Calculated properties

1. ordered Sc0.5In0.5N [Pna21, no. 33]: r2SCAN meta-GGA density ρ 5.22 g/cm3, formation energy with respect to competing phases 150 meV per atom, cohesive energy per atom 4.99 eV atom⁻¹
2. Ca16Cr15TaO48 [P-1, no. 2]: r²SCAN+U density ρ 4.63 g/cm3, formation energy with respect to competing phases 43 meV per atom
3. orthorhombic SrZrO3 [Pnma, no. 62]: r²SCAN+rVV10 density ρ 5.47 g/cm3, formation energy with respect to competing phases -40 meV per atom, cohesive energy per atom 6.93 eV atom⁻¹ [measured: density 5.48 g/cm³]
4. Ag16Ge7O20(PO4) [P1, no. 1]: HSE06 hybrid DFT density ρ 6.22 g/cm3, formation energy with respect to competing phases 40 meV per atom